* LaF3(0001) facet, ligand transfer F* + AlH(CH3)2 → H* + AlF(CH3)2, which hands H to a top La atom (originally bonded to 9 F), cell area 1.33 nm²: ωB97M-V//r2SCAN+rVV10 (remark: not checked against measurements) adsorption energy of the unreacted molecule (negative = exothermic) -1.77 eV
* amorphous indium gallium zinc oxide with an atomic ratio of In:Ga:Zn = 1:4:1, Ga atom (bonded to 4 O at 1.84 to 1.91 Å), defect-free, melt-quenched sample 5: r2SCAN with semicore states (remark: such values missed their lab check; a learned potential made the glass) C_Q(⁷¹Ga) -15.6 MHz
* Zr dissolved interstitially in amorphous silicon nitride SiN:H with 20% H, defect charge +2, E_F at mid-gap, mean over cells (lowest-energy site in each): r2SCAN+rVV10 on r2SCAN geometries (remark: not checked against measurements; the glass is a bond-switching model) solution energy relative to bulk Zr -0.02 eV, solution energy (atomic Zr reference) -5.98 eV
* polar Pca2₁ orthorhombic ZrO2, +3% biaxial strain in the (101) plane of the film: r2SCAN+rVV10 mean displacement of the anions along the polar axis from the cubic fluorite positions 0.239 Å, in-plane film stress, averaged over the two in-plane directions (tensile > 0) 8.9 GPa
* tetragonal NbP [I4_1md], freestanding 0.66 nm (112) film, thickness: 6 atomic layers, termination: asymmetric (Nb on top), adsorbate: N (ordered, top side only), coverage: 3.4 atoms/nm²: DFT-r2SCAN (remark: magnetic here, unlike the bulk, perhaps spuriously) adsorbate height h_N measured from the film's topmost atom 0.98 Å, smallest N adatom–P nearest-neighbour separation 1.72 Å, smallest N adatom–Nb nearest-neighbour separation 2.05 Å
* zinc-blende BN, tungsten in an interstitial position, neutral point defects, number density 1·10²⁰ cm⁻³: HSE06 (partly with r2SCAN force constants) + T-matrix and Boltzmann transport (remark: the same calculation in r2SCAN missed its lab check; from a small supercell, whose images affect the defect strongly) phonon thermal conductivity k_ph at 300 K for a Casimir length of 20 nm 42.9 W m⁻¹ K⁻¹, phonon thermal conductivity k_ph at 300 K for a Casimir length of 100 nm 76.0 W m⁻¹ K⁻¹, phonon thermal conductivity k_ph at 300 K for a Casimir length of 1000 nm 101 W m⁻¹ K⁻¹
* substitutional aluminum on an titanium site in a-Ti47N33O20, avg. over sites: DFT-r2SCAN (remark: not checked against measurements; a learned potential made the glass; sites were chosen for an easy hop of the host's atom) attractive interaction energy with a neighbouring Ti vacancy (negative if repulsive) 0.31 eV
* the reaction Al(CH3)3I* + Cu* → Al(CH3)2I* + Cu(CH3)* on Al/Cu-terminated η2-CuAl(001) (axes b < c < a): RPBE//rev-vdW-DF2 (remark: this method puts whole depositions too far uphill) ΔE of reaction with adsorbates at infinite separation -0.63 eV
* an SnS-type monolayer of GeSe, at -4% biaxial strain, in a form that is relaxed from a start with the two planes slid opposite ways, and the metals close together between the chalcogens, on the polar form's lattice: DFT-r2SCAN (remark: not checked against measurements; the gap closes away from the polar form, so it's sensitive to the k-mesh) E_tot w.r.t. the polar form -74.69 meV per 4-atom cell
* MoOF4* → MoF4* + O* on Mo(110) already carrying 14.3 × 10¹⁴ Al adatoms/cm², A = 1.12 nm²: harmonic transition-state theory on r2SCAN+rVV10//rev-vdW-DF2 (remark: the same calculation in rev-vdW-DF2 missed its lab check on clean surfaces' barriers; an adsorbed state may be short-lived; it may split as it lands; the barrier may be far too high, as the path may not begin at the reactant's lowest pose; the barrier may be far too high, as the top wasn't joined to the reactant; no saddle, as the path falls straight to the products; may be too fast, as any rise to the separated fragments isn't counted) log10 k_f(200 °C) in s⁻¹ 6.5, log10 k_f(300 °C) in s⁻¹ 7.5, log10 k_f(400 °C) in s⁻¹ 8.1
* H interstitial in the interfacial region of amorphous SiO2 on the (010) surface of β-Ga2O3, 5.3 Å into the β-Ga2O3 from interface 2, bonded to 1 O at charge +1, bonded to 1 O at charge -1, Fermi level at the VBM of β-Ga2O3, against H2 molecules: HISS (remark: one site in one model; the H stays a proton, with its electrons on the stack's own atoms; not checked against measurements) formation energy (q = -1) 6.13 eV
* monoclinic HfO2 [P2_1/c], titanium dopant on a hafnium site complexed with lithium in an interstitial position, lowest formation energy configuration for each q: DFT-r2SCAN (remark: the supercell may bias an open shell's anisotropy; not checked against measurements) linear strain dependence of the formation energy under in-plane biaxial tension on (001), defect charge -1, Fermi level pinned at the valence band edge -66 meV/%, slope of defect formation energy vs. tensile strain, uniaxial stress along [100], charge -1, Fermi level at the valence band edge -83 meV/%
* RuTi [Pm-3m], Nb migration by the vacancy mechanism, on Ti's site, paired with a vacancy of Ti: DFT-r2SCAN Bader atomic charge of niobium in the transition-state configuration 1.16 e, local magnetic moment on Nb in the transition state 0 μ_B, saddle-point relaxation volume 1.5 Å3, closest Nb-Ru contact in the saddle-point configuration 2.41 Å
* TaN/o-Hf0.5Zr0.5O2/TaN stack in short circuit ((001)-oriented Pca2_1 film, Ta-terminated (111) electrodes), 8 cation planes thick, ordered alloy, rock-salt TaN strained to fit the film, abrupt single-domain model, polarization counted from cubic fluorite, with 1/2 O removed and 1/2 F added for each outermost cation at its top interface, polarized away from the top interface: LDA on r2SCAN+rVV10 geometries (remark: not checked against measurements) out-of-plane electric field E_z inside the film (negative if antiparallel to P) 2.9 MV/cm
* InF3(01-12) facet, ligand transfer F* + BBr3 → Br* + BFBr2, which hands Br to a top In atom (originally bonded to 6 F), cell area 1.17 nm²: HSE06-D3(BJ)//r2SCAN+rVV10 (remark: not checked against measurements) adsorption energy of the unreacted molecule (negative = exothermic) -1.70 eV, energy change of reaction, separated reactants to products after desorption -1.27 eV, energy of the adsorbed products relative to the separated reactants, before desorption -1.34 eV
* Zr–O bond cleavage in Zr(OH)3-OZr(OH)3 (a cluster model of ZrO2) by HF2⁻ in aqueous solution, 1 further explicit water, [etchant] = 1 M, path with the metal binding the incoming group first: ωB97M-V/SMD//B3LYP-D4 (remark: this method missed its lab check; in ωB97M-V/SMD it lies below a neighboring minimum, so is no barrier from that side; includes the metal's uptake of water; the metal may hold too few waters; with so few waters the separated reactants lie too high, so the etchant seems too reactive; forms with a further bridge, which can be much lower, were left out) Gibbs free energy of the fourth transition state (Zr-O bond cleavage) relative to the separated reactants at 25 °C -73.8 kJ/mol
* otherwise H-terminated 3C-SiC(001)-(2×1) surface, reaction C3H8(g) → CH(CH3)2* + H* (dissociative adsorption) at the two atoms of one dimer (bare Si and bare Si), surface supercell of 1.52 nm²: r2SCAN+rVV10 (remark: not checked against measurements) precursor-state adsorption energy before reaction (negative = bound) -0.37 eV, E_rxn (product vs. separated reactants) -2.69 eV
* amorphous Ga-Zn oxide (Ga:Zn = 1:1), O atom (bonded to 1 Ga and 3 Zn; 2.75 Å from the defect) at interstitial H (charge -1; as H on metal; nearest metals Zn at 1.7 Å, Zn at 1.7 Å, Ga at 2.6 Å, Ga at 3.0 Å and Zn at 3.4 Å): DFT-r2SCAN (remark: such values missed their lab check; a learned potential made the glass; the structure isn't a minimum in HSE06; usually not the lowest form at this charge) ¹⁷O C_Q -1.57 MHz, asymmetry η_Q of the quadrupole coupling tensor 0.74
* amorphous SiO2 surface at a coverage of 4.1 OH per nm², N atom (in C11H24HfN3; bonded to 2 C and Hf; one of 2 alike) of reacted HfCp(NMe2)3 (turned into C11H24HfN3 (with H from the slab, on O)), coverage = 0.69/nm2: PBEsol ΔSCF on r2SCAN+rVV10 geometries (remark: not checked against measurements; one small patch, and a learned potential made the glass; the surface is metastable, as it has a lower form; other products may be lower) nitrogen 1s core-electron binding-energy shift relative to N bonded to 2 C and Hf in gaseous HfCp(NMe2)3, averaged over 3 such atoms -0.10 eV
* amorphous indium gallium zinc oxide with an atomic ratio of In:Ga:Zn = 2:1:2, O atom (bonded to 1 In, 1 Ga and 1 Zn; 3.21 Å from the defect) at an O vacancy (charge 0; the missing O was bonded to 1 In, 1 Ga and 1 Zn; nearest metals Ga at 1.6 Å, In at 1.6 Å, Zn at 2.0 Å, In at 3.3 Å and Zn at 3.4 Å): HSE06 on r2SCAN geometries (remark: such values missed their lab check; a learned potential made the glass) ¹⁷O C_Q 4.66 MHz
* atomistic model 3 of SiO2 on the (001) surface of silicon, Si atom (bonded to 1 H at 1.51 Å and 3 Si at 2.35 Å; bonded to the added H; 5.0 Å into the Si from the interface) at a Si vacancy with added 3 H (charge -1; 3.3 Å into the Si from the interface) in a stack: r2SCAN ΔSCF on HSE06 geometries (remark: atoms' shifts narrowly missed their lab check; one small model of the interface; the frozen core made Si's shifts 12% too large in test molecules) Si 2p XPS chemical shift from the mean binding energy inside the defect-free silicon -0.48 eV
* the reaction CH3CH2CH2CH* → CH3CH2CH2C* + H* on Pt(111): harmonic transition-state theory on RPBE//rev-vdW-DF2 log10 k_f(200 °C) in s⁻¹ 10.3, log10 k_f(300 °C) in s⁻¹ 10.6, log10 k_f(400 °C) in s⁻¹ 10.9, base-10 logarithm of the per-site reverse rate constant in s⁻¹ at 300 °C and unit coverages 3.7
* cubic CdTe [F-43m], Na_i at the Cd-terminated core of the 30° Shockley partial, Burgers vector 1/6⟨112⟩, line along ⟨110⟩, glide plane (111), core structure: glide set, unreconstructed, one defect per 18.5 Å of line: DFT-r2SCAN (remark: this method missed its lab check in Si; only the best place tried, as it's hardly bound or is repelled; includes the potential of a charged line, which depends on the cell) dislocation binding energy of the defect with charge +1, positive if attractive -0.10 eV
* aqueous reaction SnF3-NHSn(OH)3 + F⁻ (Sn–N cleavage, cluster model of an oxidized Sn nitride surface), 3 added explicit waters, c(etchant) = 1 mol/L, via initial addition of the new group to the metal: ωB97M-V/SMD//B3LYP-D4 (remark: this method missed its lab check; a lower path may exist; the metal has fewer neighbors than in many solids, so may react far more easily than its film; the metal may hold too few waters; ωB97M-V's barriers on metals are below measured ones; forms with a further bridge, which can be much lower, were left out) Δ‡G at 25 °C (greatest increase from the reactants or any preceding local minimum) 105.5 kJ/mol, log10 of the per-bond transition state theory rate in s⁻¹ at 25 °C in 1 M etchant -5.7